Computed values

[PET-MAD-S 1.6 (machine-learned potential)] Ca2Pt4NiGe3 (P-4m2), neutral C interstitial, 30-atom cell, from the pure elements: E_form = 2.12 eV
[r²SCAN+D3(BJ)-ATM+SOC] InGa3N2Sb2 (R3m), neutral Ga vacancy (next to 4 Sb), 32-atom cell, from the pure elements (remark: doubtful: it includes the strain energy of another functional's geometry): E_form = -0.32 eV
[GGA-PBEsol] In2GaAl3Sb6 (P1), neutral Vac_{In}, 36-atom cell, chemical potentials of the pure elements (remark: doubtful): E_form = 2.28 eV
[vdW-DF-cx] CsRbCdHgSb2 (P3m1), neutral H_{i}, 24-atom cell, chemical potentials of the pure elements (remark: doubtful: it includes the strain energy of another functional's geometry): E_form = 0.91 eV
[r²SCAN+SOC] Ba2Pt3 (C2/c), neutral Vac_{Pt} (site 1 of 2), supercell size: 30 atoms, chemical potential limit: Ba-rich (remark: doubtful: it includes the strain energy of another functional's geometry): E_form = 0.41 eV
[vdW-DF2] Ba4GeP (Fddd), neutral Ge vacancy, 24-atom cell, from the pure elements (remark: doubtful: it includes the strain energy of another functional's geometry): E_form = 2.39 eV
[GGA-PBEsol] Sc2HfInC (P4/mmm), neutral In_{Sc}, 30-atom cell, chemical potentials of the pure elements: E_form = 2.39 eV
[HSE06] LiSr3TaO6 (R-3c), neutral Vac_{Ta}, 44-atom cell, chemical potentials of the pure elements (remark: doubtful: it includes the strain energy of another functional's geometry): E_form = 18.42 eV